{"compound": "tetragonal LaRhPdGa2", "space_group": "I-4m2", "method": "r2SCAN", "absolute value of the nuclear quadrupole coupling constant of gallium [MHz]": 7.36, "highest zero-field quadrupole resonance frequency of the Ga nuclei [MHz]": 3.68}
{"compound": "trigonal Ba6RhPdIn", "space_group": "P312", "method": "r2SCAN", "absolute value of the nuclear quadrupole coupling constant of indium [MHz]": 16.0, "highest zero-field quadrupole resonance frequency of the In nuclei [MHz]": 2.66}